With RPBE//rev-vdW-DF2, we obtain for the reaction CCHCHCCC* → CCHCHCC* + C* on Ru(10-11) an activation barrier relative to the adsorbed reactant of 1.22 eV. With RPBE//rev-vdW-DF2, we obtain for the reaction MoO2(acac)2* → MoO(acac)2* + O* on Mo(110) precovered with 3.4 C2H5 per nm² (1.75 nm² cell, acac: acetylacetonate) an activation barrier relative to the adsorbed reactant of 0.65 eV and a transition-state energy referenced to the vapor-phase reactant of -0.26 eV. With optB88-vdW//rev-vdW-DF2, we obtain for RhCl₃(ads) → RhCl₂(ads) + Cl(ads) on the Rh(211) surface (remark: the same calculation in rev-vdW-DF2 missed its lab check; it probably has a faster way to split) an activation barrier relative to the adsorbed reactant of 0.06 eV and a transition-state energy referenced to the vapor-phase reactant of -6.06 eV. With rev-vdW-DF2, we obtain for the elementary step SiF₂I* → SiF₂* + I* on the Ni-terminated (100) surface of δ-Ni₂Si (axes b < a < c) (remark: this method missed its lab check; a bond is so stretched that an adsorbate may be little more than its pieces) an activation barrier relative to the adsorbed reactant of 0.23 eV. Calculations on POF₃(ads) → PF₂O(ads) + F(ads) on the Ir(111) surface with r²SCAN+rVV10//rev-vdW-DF2 (remark: the same calculation in rev-vdW-DF2 missed its lab check) yield an activation barrier relative to the adsorbed reactant of 0.38 eV and a transition-state energy referenced to the vapor-phase reactant of -0.26 eV.